Simulation summary

r²SCAN gives monoclinic Ba2SrB2O6 [#12] a volume per atom of 14.7 Å3/atom.